Crystal, Space group, System, Method, "Adsorption energy of CO by a learned potential, on a structure that it relaxed and DFT didn't [eV]"
AgInZrS4, Imma, (011) surface, "learned potential, on a structure that it relaxed and DFT didn't", -0.19
orthorhombic PdLa2O2Se2 (001), Immm, -, "learned potential, on a structure that it relaxed and DFT didn't", -0.34